{"compound": "gaseous BH2(PH3)⁻", "system": "singlet, rearranged, anion of: dihydrido(phosphine)boron", "method": "ωB97X-D3(BJ)", "shortest d(B–H) [Å]": 1.227, "d(B–P) [Å]": 1.995}
{"compound": "gaseous BH3(thf)⁻", "system": "doublet, in loosely held pieces, anion of: trihydrido(tetrahydrofuran)boron", "method": "ωB97X-D3(BJ)", "remark": "the ion is at best metastable", "shortest d(B–H) [Å]": 1.216, "d(B–O) [Å]": 4.907}